Calculated properties

Calculations on MgHfCo2 [P4/mmm] with r2SCAN yield a mean Bader charge (Mg) of 1.55 e, a mean Bader charge (Hf) of 1.31 e and a mean Bader charge (Co) of -1.43 e.
With r2SCAN, we obtain for Zr3Pt2AuZn3 [P-62m] a states at the Fermi level per eV per atom of its element (Zr 4d) of 1.00, a states at the Fermi level per eV per atom of its element (Pt 5d) of 0.18, a states at the Fermi level per eV per atom of its element (Au 5d) of 0.072 and a states at the Fermi level per eV per atom of its element (Zn 3d) of 0.009.
Calculations on Nb2Rh5Al [Pbam] with r2SCAN (remark: metallic, and in good metals electrons carry most of the heat) yield a bulk over shear modulus of 2.23, a longitudinal sound speed of 6.17 km/s, a transverse sound speed of 3.27 km/s, a mean sound speed of 3.66 km/s, a Debye temperature of 446 K and a minimum lattice thermal conductivity of 1.2 W/(m K).
Calculations on Ca5Mg3 [P4/mmm] with r2SCAN yield a reflectance (450 nm) of 52 %, a reflectance (550 nm) of 59 %, a reflectance (633 nm) of 74 % and a reflectance (650 nm) of 77 %.
Calculations on BaLaSi [Pnma] with r2SCAN yield a states at the Fermi level per eV per atom of its element (Ba 5d) of 0.56, a states at the Fermi level per eV per atom of its element (La 5d) of 0.67, a states at the Fermi level per eV per atom of its element (La 4f) of 0.058 and a states at the Fermi level per eV per atom of its element (Si 3p) of 0.13.
With r2SCAN, we obtain for Sr2Cu3Ga2 [C2/m] a width of hyperbolic range of 0.00 eV and a mean interband ε2 from 800 to 2500 nm of 36.
Calculations on ordered Sr4As0.5P2.5 [I-4] with r²SCAN+rVV10 yield a formation energy of -1.25 eV/atom.
With r2SCAN, we obtain for Co3Au2Ga8 [Cmmm] a largest spin moment within a sphere of 0.87 μB.